Calculated properties

- P2 Pd1 Si3 [P1, triclinic]: GGA-PBEsol calculated ε(lowest unoccupied) − ε(highest occupied) 0.000 eV
- SnSi3 (tin silicide) [P-4m2, tetragonal]: rSCAN calculated ε(lowest unoccupied) − ε(highest occupied) 0.183 eV
- Ga5Al3As8 (gallium aluminum arsenide) [R3m, rhombohedral], Pb_Al defect (site 2 of 3), substitution level 1/9: HSE calculated ε(lowest unoccupied) − ε(highest occupied) 0.000 eV, maximum spin magnetic moment on a single atom 0.103 Bohr magnetons
- Al3 In5 P1 Sb7 [Pm, monoclinic], V_Sb (q = 0) defect (site 2 of 7), supercell of 32 atoms: vdW-DF2 calculated ε(lowest unoccupied) − ε(highest occupied) 0.000 eV
- intermetallic RuAl2 [Fddd, orthorhombic], O_Al defect, substitution level 1/16: optB88-vdW calculated ε(lowest unoccupied) − ε(highest occupied) 0.000 eV
- La2 O9 Si1 Ti2 [C2/m, monoclinic], vanadium substitutional on Ti (site 1 of 2), substitution level 1/4: r2SCANh calculated ε(lowest unoccupied) − ε(highest occupied) 1.547 eV, maximum spin magnetic moment on a single atom 0.961 Bohr magnetons
- As4 Ga8 P1 Sb3 [Cm, monoclinic], Sb_Ga (q = 0) defect (site 5 of 8), supercell of 32 atoms: r²SCAN calculated ε(lowest unoccupied) − ε(highest occupied) 0.000 eV
- As1 Ga4 In3 Sb6 [Cm, monoclinic], V_Ga (q = 0) defect (site 3 of 4), supercell of 42 atoms: CAM-B3LYP calculated ε(lowest unoccupied) − ε(highest occupied) 0.000 eV
- Al4P3As [I-42m], Ti substituting for Al, 1 in 16: HSE calculated ε(lowest unoccupied) − ε(highest occupied) 1.595 eV, cell spin magnetic moment 1 Bohr magnetons, maximum spin magnetic moment on a single atom 0.854 Bohr magnetons
- Rh6Bi3Te8Se [P1], close pair: HSE calculated ε(lowest unoccupied) − ε(highest occupied) 0.094 eV
- C1 Ge1 Si8 [Cm, monoclinic], Sn_Si defect (site 5 of 8), Sn doping level: 3.12%: DFT-LDA calculated ε(lowest unoccupied) − ε(highest occupied) 0.000 eV
- NaHgPbSb [F-43m], Sn substituting for Sb, 1 in 8: OFR2 calculated ε(lowest unoccupied) − ε(highest occupied) 0.000 eV
- Al2 As5 B1 Ga2 [R3m, rhombohedral], V_Ga (q = 0) defect (site 2 of 2), supercell of 40 atoms: optPBE-vdW calculated ε(lowest unoccupied) − ε(highest occupied) 0.000 eV
- Ge2Sb4SeTe7 [Pm]: DFT-LDA calculated ε(lowest unoccupied) − ε(highest occupied) 0.170 eV
- Pd2 Se1 Te3 [P21, monoclinic], V_Pd (q = 0) defect (next to 2 Se and 4 Te), supercell of 24 atoms: HSE calculated ε(lowest unoccupied) − ε(highest occupied) 0.000 eV
- palladium diselenide (PdSe2) [Pa-3, cubic]: r2SCAN+SOC calculated ε(lowest unoccupied) − ε(highest occupied) 0.000 eV
- Ga4B3P7 [Cm], neutral P vacancy (site 5 of 7), 42-atom cell: DFT-LDA (remark: doubtful: the moment doesn't fit the electron count, so bands are partly filled on this k-mesh) calculated ε(lowest unoccupied) − ε(highest occupied) 0.000 eV
- TlCuS (thallium copper sulfide) [P4/nmm, tetragonal]: optB88-vdW calculated ε(lowest unoccupied) − ε(highest occupied) 0.129 eV
- Ga2 In2 P1 Sb3 [Amm2, orthorhombic]: rev-vdW-DF2 calculated ε(lowest unoccupied) − ε(highest occupied) 0.000 eV
- rock salt tin selenide, Fe_Sn defect, substitution level 1/16: GGA-PBEsol calculated ε(lowest unoccupied) − ε(highest occupied) 0.000 eV
- Ta7NbC4 [P3m1], Cl substituting for C (site 4 of 4), 1 in 16: HSE calculated ε(lowest unoccupied) − ε(highest occupied) 0.000 eV
- Hg3ZnTe4 (mercury zinc telluride) [R3m, rhombohedral], In_Hg defect (site 3 of 3), substitution level 1/12: r2SCAN+D4 calculated ε(lowest unoccupied) − ε(highest occupied) 0.000 eV
- Cl2 H2 Mn1 O1 [Pnma, orthorhombic], P_O defect, P doping level: 25%: GGA-PBEsol (remark: doubtful: the moment doesn't fit the electron count, so bands are partly filled on this k-mesh) calculated ε(lowest unoccupied) − ε(highest occupied) 0.000 eV
- Pt1 S6 Sn3 Te2 [Cm, monoclinic]: BEEF-vdW calculated ε(lowest unoccupied) − ε(highest occupied) 0.190 eV
- Pb4 S3 Se3 Sn2 [Pmm2, orthorhombic]: optB88-vdW calculated ε(lowest unoccupied) − ε(highest occupied) 0.000 eV
- Pb6SnTe7 (lead tin telluride) [R-3, rhombohedral], Cl_Te defect (next to 5 Pb and 1 Sn), substitution level 1/14: HSE calculated ε(lowest unoccupied) − ε(highest occupied) 0.000 eV
- Al1 As4 Ga7 P4 [R3m, rhombohedral], V_As (q = 0) defect (site 3 of 4), supercell of 48 atoms: GGA-PBEsol (remark: doubtful: the moment doesn't fit the electron count, so bands are partly filled on this k-mesh) calculated ε(lowest unoccupied) − ε(highest occupied) 0.000 eV
- hexagonal-diamond germanium: DFT-LDA calculated ε(lowest unoccupied) − ε(highest occupied) 0.000 eV
- LiSrCuF6 (lithium strontium copper fluoride) [P312, trigonal]: DD-RSH-CAM calculated ε(lowest unoccupied) − ε(highest occupied) 9.537 eV, maximum spin magnetic moment on a single atom 1.619 Bohr magnetons
- Cs2TlTiCl6 (cesium thallium titanium chloride) [R-3, rhombohedral], Se_Cl defect, substitution level 1/18: HSE calculated ε(lowest unoccupied) − ε(highest occupied) 2.434 eV, cell spin magnetic moment 2 Bohr magnetons, maximum spin magnetic moment on a single atom 0.876 Bohr magnetons
- As2 In7 P2 Sb3 [P1, triclinic], Te_Sb defect (site 1 of 3), substitution level 1/6: r²SCAN calculated ε(lowest unoccupied) − ε(highest occupied) 0.000 eV
- Mo1 S1 Se3 W1 [R3m, rhombohedral], S_i (q = 0) defect, supercell of 24 atoms: rVV10 (remark: doubtful: the cell, or its vacuum, may be too small for this result) calculated ε(lowest unoccupied) − ε(highest occupied) 0.135 eV